ordered In0.5Al0.5N (space group P-6m2) by SCAN => CBM effective mass 0.16 m₀